Formula	Space group	System	Functional	Static dielectric constant ε0
Bi2VSbO8	I-4	at 5 GPa	DFT-PBEsol	36.7
ordered In0.5Ga0.5P	Cmmm, #65	under 6 GPa	N12	10.8
CdCN2	I-42d, #122	-	DFT-PBEsol	7.1
CsRbH2S2	Pm, #6	-	DFT-r2SCAN	6.5